## amorphous phase of InGaZnO4 (3 K/ps quench), O atom (bonded to 3 In and 1 Zn at 2.11 to 2.17 Å), undefected host, quenched structure no. 3
r2SCAN with semicore states results
remark: such values missed their lab check; a learned potential made the glass
nuclear quadrupole coupling constant C_Q of ¹⁷O: 3.52 MHz

## 4H-SiC, (P_Si + F_i) complex, lowest-energy configuration for each charge state
r2SCAN results
remark: the pair may not be bound; its two charges lie on unlike sites or axes; not checked against measurements
(2+/0) charge transition level above the VBM: 0.12 eV
pressure derivative of the (+2/0) level position above the valence-band maximum: -5 meV/GPa
rate of change with pressure of EC − ET for the (+2/0) level: 7 meV/GPa

## the reaction MoO(NH2)Cl4* → MoO(NH)Cl4* + H* on Mo/N-terminated β-Mo2N(001)
RPBE//rev-vdW-DF2 results
activation energy (Ea) relative to the adsorbed reactant state: 1.31 eV

## layered hexagonal (held flat) AlN with Gd on 33.3% of the cation sites, clamped to the wurtzite phase's (0001) plane at 0% biaxial strain, one quasi-random Al32Gd16N48 cell
r2SCAN results
remark: not checked against measurements
unit-cell edge length a: 3.356 Å
c-axis lattice constant: 5.149 Å

## electron-attachment-induced fragmentation of vapor-phase NbH4 into NbH3⁻ and neutral H
PBE0-D3(BJ)//ωB97X-D3(BJ) results
remark: not checked against measurements
thermodynamic threshold energy at 0 K: 1.24 eV

## substitutional Ni on Cu sites at the (101)[010] symmetric tilt grain boundary of θ-phase CuAl2, 1 solute atom per 0.92 nm²
PBEsol results
remark: not checked against measurements; a lower structure of the clean boundary exists
change in ideal work of separation per segregant atom, Rice-Wang thermodynamic model, segregant at its most favourable site on either fracture surface (negative if embrittling): 0.10 eV

## wurtzite GaN, Ni_i, charge +1, spin 1/2, about Cs symmetry, nucleus: Ga with 4 N at 1.90 to 2.10 Å and 1 Ni at 2.31 Å, 2.31 Å from the atom with the most spin, mean of 2 alike
r2SCAN on HSE06 geometries results
remark: the isotropic part lacks core polarization; in a test radical the isotropic part was over 25% off the all-electron value
Fermi contact term for ⁶⁹Ga: -37.6 MHz
⁶⁹Ga anisotropic hyperfine parameter b (A∥ = a + 2b): 2.88 MHz

## orthorhombic Ni3Sn2 [Pnma], r2SCAN cell and atomic positions, with c > a > b
LAK + Boltzmann transport with a constant mean free path results
remark: not checked against measurements
transverse ordinary magnetoresistance Δρ/ρ0 (three-axis mean, B × mean free path = 100 T·nm): 4.5 %
transverse ordinary magnetoresistance Δρ/ρ0 (three-axis mean, B × mean free path = 1000 T·nm): 81 %
longitudinal orbital magnetoresistance Δρ/ρ at Bℓ = 100 T nm, averaged over three axes: 2.3 %
longitudinal orbital magnetoresistance Δρ/ρ at Bℓ = 1000 T nm, averaged over three axes: 34 %

## bare W(110), H2O adsorbed on a full inhibitor layer of 3-hexyne (bound by hexyne → C6H9* + ½ H2; 3.4 per nm²), 1.48 nm² cell
RPBE//r2SCAN+rVV10 results
remark: r2SCAN+rVV10 missed its lab check on layers' densities and losses
E_ads of the molecule (negative = bound): 0.53 eV

## unsupported ultrathin film of rutile-phase TiO2 (P42/mnm) consisting of 10 cation planes parallel to (001), adsorbate-free
r2SCAN+rVV10 results
remark: not checked against measurements
average nearest-neighbour bond length in cation plane 1 counted inwards from the surface (mean of upper and lower faces): 1.820 Å
average nearest-neighbour bond length in cation plane 2 counted inwards from the surface (mean of upper and lower faces): 1.925 Å
average nearest-neighbour bond length in cation plane 3 counted inwards from the surface (mean of upper and lower faces): 1.920 Å
average nearest-neighbour bond length in cation plane 4 counted inwards from the surface (mean of upper and lower faces): 1.935 Å
average nearest-neighbour bond length in cation plane 5 counted inwards from the surface (mean of upper and lower faces): 1.934 Å

## amorphous In-Ga-Zn-O (In:Ga:Zn = 2:1:1), Ga atom (with a share of the trapped electrons; neighbours O at 1.83, 1.87 and 1.89 Å; nearest metal In at 2.62 Å; 4.23 Å from the defect) at interstitial H (charge -1; as a hydroxyl; nearest metals In at 2.8 Å, In at 2.8 Å, In at 2.9 Å, In at 3.0 Å and In at 3.1 Å)
LAK ΔSCF on r2SCAN geometries results
remark: not checked against measurements; a learned potential made the glass; it may ionize in a larger cell; metals trap two of the electrons, and in HSE06 such forms are almost never as stable as charge +1; includes a lasting rearrangement of the glass; without the cell's charged background, about 0.2 eV higher per unit of positive charge
Ga 2p chemical shift in binding energy, referenced to the average of all Ga sites in the defect-free film: -0.86 eV

## Lu-substituted wurtzite GaN (8.33% cation-site substitution), fully relaxed, one Ga44Lu4N48 SQS, uniform switching through the layered hexagonal (P6_3/mmc) structure
r2SCAN+rVV10 results
cell volume per cation at the saddle point: 22.84 Å3
c/a at the transition state: 1.397
theoretical band gap (at the transition state): 1.78 eV

## SiCl2I* → SiCl2* + I* on the Si-terminated NbSi2(10-12) surface
harmonic transition-state theory on optB88-vdW//rev-vdW-DF2 results
remark: the same calculation in rev-vdW-DF2 missed its lab check on barriers
log10 k_fwd (s⁻¹) at 200 °C: 11.8
log10 k_fwd (s⁻¹) at 300 °C: 11.9
log10 k_fwd (s⁻¹) at 400 °C: 12.0
log10 of the reverse rate constant in s⁻¹ at 300 °C, per site at unit coverages: 8.2

## HF-induced splitting of SiF3-GeH3 (SiGe model cluster) at its Si–Ge bond under aqueous conditions, 3 extra explicit H2O, [etchant] = 1 M, associative pathway
ωB97M-V/SMD//B3LYP-D4 results
remark: this method missed its lab check
G_rel of the reactant complex (RC) at 25 °C, with the infinitely separated reactants set to zero: 31.9 kJ/mol
free energy of activation from the separated reactants to the first transition state at 25 °C (Si–F bond formation with 2 hydrogen transfers): 36.5 kJ/mol
ΔG of the first intermediate (adduct) vs. separated reactants at 25 °C: 7.1 kJ/mol
ΔG(isolated reactants → transition state 2) for cleavage of the Si–Ge bond at 25 °C: 87.7 kJ/mol
ΔG(IM2) relative to isolated reactants (bond cleaved, new group on central atom, T = 25 °C): 70.3 kJ/mol
TS3 free energy relative to infinitely separated reactants (Si–O bond-forming step with 2 H transfers, T = 25 °C): 77.0 kJ/mol

## the reaction CO2* → CO* + O* on Si-terminated CoSi2(111)
harmonic transition-state theory on r2SCAN+rVV10//rev-vdW-DF2 results
remark: the same calculation in rev-vdW-DF2 missed its lab check on barriers; the barrier may be too low, as DFT didn't follow the whole path
log10 k_fwd (s⁻¹) at 200 °C: 4.2
log10 k_fwd (s⁻¹) at 300 °C: 5.9
log10 k_fwd (s⁻¹) at 400 °C: 7.1
log10 of the reverse rate constant in s⁻¹ at 300 °C, per site at unit coverages: 2.7
log10 of the reactive sticking coefficient at 300 °C: -3.1

## aqueous cleavage of the B-O bond of B(OH)2-OSi(OH)3 (a cluster model of borosilicate glass) by OH⁻ with N(CH3)4⁺, 3 additional explicit water molecules, 1 M preassociated etchant, associative pathway
ωB97M-V/SMD//B3LYP-D4 results
remark: this method missed its lab check; the change with temperature is unreliable
overall free-energy barrier ΔG‡ (80 °C, largest climb from the reactants or any earlier minimum): 35.3 kJ/mol
log10(k_Eyring/s⁻¹) per bond at 80 °C with 1 mol/L pre-associated etchant: 7.7

## 3C-SiC (F-43m) containing 3.0×10²¹ cm⁻³ of substitutional Al_Si (6.25% of the Si sublattice), periodic dopants in the neutral charge state, lattice vectors of the r2SCAN-relaxed undoped host, spin-orbit effects omitted
TASK on r2SCAN geometries results
remark: not checked against measurements
theoretical intrinsic band gap of the host material: 1.990 eV

## trigonal Li5In4 [P-3m1], r2SCAN lattice parameters and atomic positions
LAK + Boltzmann transport with a constant mean free path results
remark: the same calculation in r2SCAN missed its lab check
apparent carrier concentration from the magnitude of the mean Hall coefficient at 295 K: 0.806 ×10²² cm⁻³
Hall mobility per nm of mean free path at 295 K: 3.16 cm²/Vs

## C-precovered Ir(111) (3.9 C per nm²) with adsorbed HCN, lateral cell area: 1.03 nm²
rev-vdW-DF2 results
remark: this method missed its lab check on clean surfaces; the search may have missed a lower arrangement of the layer
adsorption energy E_ads (negative = bound): -1.03 eV
change in adsorption energy relative to the clean surface (positive = weaker binding): 0.38 eV

## gas-phase dissociative ionization e⁻ + CoCp(CO) → Co(CO)⁺ + Cp + 2 e⁻
PBE0-D3(BJ)//ωB97X-D3(BJ) results
remark: not checked against measurements
thermodynamic threshold energy at 0 K: 10.63 eV

## solid Zr(C13H14Si)(NMe2)2 (C13H14Si has SMILES c1c[cH-]c([Si]2(c3cc[cH-]c3)CCC2)c1), molecular crystal, space group P-1, 2 formula units per primitive cell
rev-vdW-DF2 results
remark: this method missed its lab check on differences between like compounds; this functional's sublimation energies depend on the pseudopotentials
energy of sublimation in the static-lattice approximation: 127.6 kJ/mol
heat of sublimation at 298 K (approximated as static energy − 2RT): 122.7 kJ/mol
rigid-molecule static sublimation energy (in-crystal molecular geometry): 131.7 kJ/mol
negative of the intramolecular strain energy in the crystal: -4.0 kJ/mol

## La3Sn5 [Cmcm], r2SCAN structure, axes b < a < c
PBEsol results
areal ballistic conductance for transport normal to the (111) plane: 0.282 ×10¹⁵ S/m²

## H-terminated GaN(0001), neutral B atom on Ga's site, 75% H coverage of the top-layer atoms, lateral cell area 1.05 nm²
r2SCAN+rVV10 results
mean length of the B atom's bonds to the host (in the top atomic layer (a covered site)): 1.66 Å
mean length of the B atom's bonds to the host (in the top atomic layer (a threefold site)): 1.53 Å
mean B–host bond length d_avg at a site in the third atomic layer: 1.65 Å
mean length of the B atom's bonds to the host (in the fifth atomic layer): 1.66 Å

## clean (111) surface of aluminum, surface Al atom (bonded to 9 Al, and to Si of the adsorbate; 0.2 Å above the adsorbate-free surface's top heavy atom) beside reacted SiH2Cl2 (split into ClH2Si (on Al) and Cl (on Al)), θ = 0.91 nm⁻²
r2SCAN on r2SCAN+rVV10 geometries results
remark: other products may be lower
ground-state Bader charge of Al: 0.55 e
QTAIM charge of Al in the presence of the core hole, including the hole's charge: -1.03 e

## amorphous In-Ga-Zn-O (In:Ga:Zn = 4:2:3), In atom (bonded to 6 O; 2.21 Å from the defect) at an O vacancy (charge +2; the missing O was bonded to 2 In, 1 Ga and 1 Zn; nearest metals Zn at 2.0 Å, In at 2.2 Å, Ga at 2.3 Å, In at 2.6 Å and Zn at 3.1 Å)
r2SCAN results
remark: such values missed their lab check, which had only other elements; a learned potential made the glass
¹¹⁵In NMR quadrupolar coupling parameter C_Q: -261 MHz
electric field gradient asymmetry parameter: 0.52

## 8-formula-unit SrTiO3 perovskite supercell with 1 Na substituted for Sr and 1 F for O, most stable configuration found, cell and ions fully relaxed, Cm symmetry
r2SCAN+rVV10 results
remark: not checked against measurements
Na effective coordination number: 10.8
maximum atomic displacement of Na relative to its ideal position: 0.07 Å
average Ti bond length: 1.942 Å
shortest Ti bond length: 1.868 Å
Ti effective coordination number: 5.8
maximum atomic displacement of Ti relative to its ideal position: 0.14 Å

## H loss from cyclo[C(CH2CH3)(O)CHCHCHCHCH]* to the surface, giving cyclo[C(CH2CH3)(O)CHCCHCHCH]* + H*, on Ru(0001)
optB88-vdW//rev-vdW-DF2 results
remark: not checked against measurements
reaction energy E_rxn, non-interacting separate adsorbates: 0.38 eV

## pristine NiAl (110) facet, Si atom (in Cl5Si2; bonded to 3 Cl and Si) of reacted Si2Cl6 (split into Cl5Si2 (on Ni) and Cl (on Al and Ni)), θ = 1.08 nm⁻²
r2SCAN ΔSCF on r2SCAN+rVV10 geometries results
remark: not checked against measurements; other products may be lower
vacuum-referenced Si 2p3/2 binding-energy shift (work function of the adsorbate-free surface added) vs. gas-phase Si2Cl6 (Si bonded to 3 Cl and Si): -2.13 eV
initial-state term of ΔEB(Si 2p3/2) relative to Si bonded to 3 Cl and Si in gaseous Si2Cl6 (adsorbate-free work function φ added to the surface EB): -0.32 eV
ΔBE_final-state(Si 2p3/2) relative to Si bonded to 3 Cl and Si in Si2Cl6(g) after adding Φ of the adsorbate-free surface: -1.81 eV

## HfSiO4 [I41/amd], Si on Hf's site next to interstitial H, charge -1, C1 symmetry, local vibrational mode: the 2nd highest of 4, a bend or wag of H across its bond to Si, in a phonon gap
PBEsol at r2SCAN's lattice results
remark: its lab check passed, but had no case like this
harmonic vibrational frequency: 772 cm-1

## reaction Mo(acac)3(g) + 6 O3(g) → Mo(s) + 9 CO2(g) + 6 CO(g) + 21/2 H2(g), acac: acetylacetonate
optB88-vdW//rev-vdW-DF2 results
remark: this method missed its lab check, putting depositions too far uphill
ΔE_elec of reaction: -33.32 eV
free energy change of the reaction at 200 °C, 1 bar of each gas: -47.40 eV
free energy change of the reaction at 300 °C, 1 bar of each gas: -49.88 eV
free energy change of the reaction at 400 °C, 1 bar of each gas: -52.37 eV

## pristine TiN (100) facet, surface Ti atom (bonded to 5 N, and to N of the adsorbate; 0.1 Å above the adsorbate-free surface's top heavy atom) beside intact adsorbed pyridine, θ = 0.86 nm⁻²
r2SCAN on r2SCAN+rVV10 geometries results
ground-state Bader charge of Ti: 1.94 e
QTAIM charge of Ti in the presence of the core hole, including the hole's charge: 1.56 e

## α-cristobalite SiO2(101) slab with single (Q3) silanols at a coverage of 4.9 nm⁻², Mo atom (in C4H13MoN2; bonded to H and 2 N, and to O of the surface) of the adsorbed product of the step O-Mo(NMe2)3* → O-MoH(NMe2)2* + MeN=CH2 (earlier: Mo(NMe2)4 binds at O-H and loses NMe2 as HNMe2), θ = 0.61 nm⁻²
HSE06 ΔSCF on r2SCAN+rVV10 geometries results
remark: not checked against measurements; not fully relaxed in its magnetic state; the product may have lower forms; less sure for a transition metal in a compound
core-level Mo 3d5/2 binding-energy shift (relative to Mo bonded to 4 N in gaseous Mo(NMe2)4): 1.43 eV